Calculated properties

Task: estimate the r2SCAN+D3(BJ) result for HfZrPdS6 (space group P1) (+2% biaxial strain in the (010) plane).
Answer: m_h* (harmonic average over directions) 0.647 m0, E_strain 7.651 meV per atom and half-trace of the in-plane stress tensor (compression negative) 2.784 GPa

Task: estimate the r2SCAN meta-GGA result for Bi3SbS3 (space group P2_1/m).
Answer: m_h* (harmonic average over directions) 0.354 m0

Q: What does mBJ give for Pb3Zn3S2Se4 (space group Cm)?
A: The m_h* (harmonic average over directions) is 0.739 m0.

Q: What does DFT (PBEsol) give for SrCuSeF (space group P4/nmm) (+0.75% biaxial strain in the (001) plane) (remark: doubtful)?
A: The m_h* (harmonic average over directions) is 0.616 m0.

Task: estimate the r2SCAN meta-GGA result for KScSiSe2S2 (space group P2_1).
Answer: m_h* (harmonic average over directions) 1.338 m0

Task: estimate the r2SCAN+rVV10 result for ytterbium oxysulfide (space group P-3m1) (at 12 GPa) (remark: 4f levels left out).
Answer: m_h* (harmonic average over directions) 0.874 m0

Q: What does r2SCAN meta-GGA give for Y2SiCrO8 (space group I-4) (remark: doubtful)?
A: The m_h* (harmonic average over directions) is 4.111 m0.

Task: estimate the r2SCAN meta-GGA result for KAgC2N2 (space group R-3m).
Answer: m_h* (harmonic average over directions) 2.714 m0 and 50th-percentile optical transition energy 8.954 eV

Task: estimate the HSE06+D3 result for C2H8N2 (space group P2_1/c) (at 2 GPa) (remark: doubtful).
Answer: m_h* (harmonic average over directions) 1.093 m0

Task: estimate the r2SCAN meta-GGA result for K2CdSnI6 (space group R3) (+2% biaxial strain in the (0001) plane, other dimensions held).
Answer: m_h* (harmonic average over directions) 0.821 m0, E_strain 4.285 meV per atom and half-trace of the in-plane stress tensor (compression negative) 0.807 GPa

Q: What does mBEEF give for KScS2 (space group C2) (on the lattice of KAlS2)?
A: The m_h* (harmonic average over directions) is 2.090 m0.

Task: estimate the SOGGA11 result for ZnHgSi2P4 (space group I-4).
Answer: m_h* (harmonic average over directions) 0.267 m0

Task: estimate the DFT (PBEsol) result for triclinic disilver dimolybdate (remark: doubtful).
Answer: m_h* (harmonic average over directions) 1.732 m0

Task: estimate the DFT-LDA result for C5RuSe5 (space group C2/c) (at 2 GPa).
Answer: m_h* (harmonic average over directions) 0.962 m0

Task: estimate the DFT (PBEsol) result for CsKCuBrCl6 (space group P4_2/mmc).
Answer: m_h* (harmonic average over directions) 0.414 m0 and configurational energy (I-4m2 ordering taken as zero) -0.277 meV per atom

Q: What does rev-vdW-DF2 give for carbon ditelluride (space group P4_2/mnm)?
A: The m_h* (harmonic average over directions) is 0.455 m0.

Task: estimate the r2SCAN+rVV10 result for KMnCl3 (space group Pm-3m).
Answer: m_h* (harmonic average over directions) 1.229 m0 and largest single-site spin moment (m_max) 4.463 μ_B
As measured, KMnCl3 (α, Pnma) has an ordered moment of 4.6 μB (for Mn).

Task: estimate the r2SCAN+D3(BJ) result for Te (space group R-3) (at 1.5 GPa).
Answer: m_h* (harmonic average over directions) 0.139 m0
Experimentally, Te (P3121) at ambient pressure has a hole mass of 0.19 m_e.

Q: What does GAM give for Zn5In2Se8 (space group I-4m2)?
A: The m_h* (harmonic average over directions) is 0.353 m0.

Task: estimate the DFT (PBEsol) result for Ba3Mg4Zn2Sb6 (space group P31m) (-1.6% uniaxial strain along [11-20]).
Answer: m_h* (harmonic average over directions) 0.180 m0, E_strain 1.524 meV per atom and uniaxial stress σ (positive in tension) -0.983 GPa

Task: estimate the mBJ result for ordered Hf0.25Zr0.75O2 (space group P-4m2) (remark: doubtful).
Answer: m_h* (harmonic average over directions) 1.536 m0

Task: estimate the r2SCAN+D3(BJ) result for CS14 (space group R-3m).
Answer: m_h* (harmonic average over directions) 2.557 m0

Q: What does DFT (PBEsol) give for SrLu2HfO6 (space group R-3) (+2% biaxial strain in the (0001) plane) (remark: doubtful)?
A: The m_h* (harmonic average over directions) is 1.568 m0.

Task: estimate the HSE06 hybrid DFT result for SbGaS2Se (space group Cm) (remark: doubtful).
Answer: m_h* (harmonic average over directions) 0.953 m0